{"compound": "C10H6Cl4CuF2N2", "space_group": "P-1, no. 2", "method": "r2SCAN+rVV10", "mean Bader charge (Cu) [e]": 1.05, "mean Bader charge (C) [e]": 0.37, "mean Bader charge (N) [e]": -1.29, "mean Bader charge (H) [e]": 0.15, "mean Bader charge (Cl) [e]": -0.41, "mean Bader charge (F) [e]": -0.69}
{"compound": "PaSnCl6", "space_group": "R-3, no. 148", "method": "r2SCAN+rVV10", "mean Bader charge (Pa) [e]": 2.50, "mean Bader charge (Sn) [e]": 1.41, "mean Bader charge (Cl) [e]": -0.65}
{"compound": "Sc5Co6Al", "space_group": "Cmmm", "method": "r2SCAN meta-GGA", "mean Bader charge (Sc) [e]": 1.42, "mean Bader charge (Co) [e]": -1.38, "mean Bader charge (Al) [e]": 1.19}
{"compound": "Bi7Sb", "space_group": "Cm, no. 8", "method": "r2SCAN+rVV10", "mean Bader charge (Bi) [e]": 0.03, "mean Bader charge (Sb) [e]": -0.20}